DFT results

With r²SCAN, we obtain for an aluminum-on-lead substitution in NbO₃Pb (space group Pm-3m, #221) (1 in 8) a DOS near EF (about ±0.4 eV) of 0.358 states/eV per atom. With GGA-PBEsol, we obtain for a (11-20) slab of Al₂NP (space group R3m, #160) (3.4 Å film) an average distance from each atom to its closest neighbor of 1.927 angstrom, a height difference between the highest and lowest nuclei in the film of 2.657 angstrom and a shortest interatomic contact of 1.802 angstrom. Calculations on CoFe₂Pd (space group P4/mmm, #123) with GGA-PBE yield a magnetic moment of 1.90 μB per atom. With LDA, we obtain for the (010) surface of In2GaAl2As5 (space group Cm) (8.3 Å film) an ionisation energy of 5.32 eV.